Simulation summary

compound, space group, case, method, remark, mass-weighted displacement ΔQ between the charge states (+3/+2) [amu^½ Å], largest displacement of an atom between the charge states (+3/+2) [Å]
β-Ga2O3, -, "V_Ga-S_O pair, CN(Ga site) = 4 O at 1.84 Å on average, CN(O site) = 3 Ga at 1.87 Å on average, total moment 0 μ_B in the +3 charge state and 1 μ_B in the +2 charge state", HISS, it has rearranged away from the named sites; the same atoms are lower as another defect; one charge is never the lowest (negative U), 5.71, 0.60
BN, F-43m, "vacancy of N, net spin 0 μB at charge +3 and 1 μB at charge +2", HISS, -, 0.89, 0.13